Calculated properties

When a near-interface V_O–F defect in the a-Al2O3/β-Ga2O3(-201) stack (1.4 angstroms inside the Al2O3 (amorphous) from interface 1) is calculated with HSE06 (remark: one site in one model; shallow levels aren't counted), the stable charge across the gap of β-Ga2O3 is 1 e.